Calculated properties

SevenNet-l3i5 (machine-learned potential) predicts that Ag_Pd in L12 TiPd3 (1 in 24) has a ΔE_sub of 1.21 eV. DFT (PBEsol) gives Sc_Hf in intermetallic Hf2Fe3Al (P6_3/mmc) (1 in 12) a lattice parameter a of 4.951 Å, a lattice parameter c of 7.947 Å, an average distance from the dopant site to its 16 nearest neighbors of 2.916 Å and a relative change in mean atomic volume of -0.041 %.